Simulation summary

compound; system; theory; remark; core-level Ti 2p3/2 binding energy (from the Fermi level, calibrated to one measured line) [eV]
(111)-oriented TiN with O on every N site of the next growth layer and H attached to one of every three such O atoms; "surface Ti atom (bonded to 3 O, and to 2 F of the adsorbate; 1.0 Å above the adsorbate-free surface's top heavy atom) beside reacted XeF2 (split into Xe (with no bond to the surface) and 2 × F (on Ti)), areal coverage of 1.08 per square nanometer"; RPBE ΔSCF on r2SCAN+rVV10 geometries; "its lab check passed, but had no case like this; an idealized termination; its calibration, in a metal, may not carry over; other products may be lower"; 456.35